Computed values

compound; space group; case; functional; remark; result
Mo3VS8; P-6m2; -4.5% biaxial strain in the (0001) plane; LDA; -; "electronic DOS in a window of about ±0.4 eV centered on the Fermi energy 0.216 states/eV per atom; maximum local spin moment 0.000 μB"
Fe-Zn compound FeZn13; C2/m; (001)-plane biaxial strain: +1.5%, cell clamped out of plane; r2SCAN; -; electronic DOS in a window of about ±0.4 eV centered on the Fermi energy 0.290 states/eV per atom
HfMoWTiO8; Pmmm; -; PBE; doubtful: the average over energy may be far from the value at the Fermi level itself, and can even change the other way; electronic DOS in a window of about ±0.4 eV centered on the Fermi energy 0.481 states/eV per atom
InB2As3; P-6m2; -; optB88-vdW; -; electronic DOS in a window of about ±0.4 eV centered on the Fermi energy 0.324 states/eV per atom
RuAl2B6; R-3m; R-3m order with 42% unlike pairs; r2SCAN; -; "electronic DOS in a window of about ±0.4 eV centered on the Fermi energy 0.271 states/eV per atom; energy per atom referenced to the R-3m-ordered phase with 67% unlike pairs -17.39 meV/atom"
Ir3O4; Fd-3m; -; PBE; -; "electronic DOS in a window of about ±0.4 eV centered on the Fermi energy 0.486 states/eV per atom; maximum local spin moment 1.535 μB"
ordered Sn0.4375Ge0.125Si0.4375; P3m1; under 4 GPa pressure; LDA; -; electronic DOS in a window of about ±0.4 eV centered on the Fermi energy 0.172 states/eV per atom
Pt4Pd3NiSi8; Pm; +3% biaxial strain in the (001) plane, other dimensions held; r2SCAN; -; "electronic DOS in a window of about ±0.4 eV centered on the Fermi energy 0.282 states/eV per atom; direction-averaged in-plane stress σip (positive for tension) 10.22 GPa"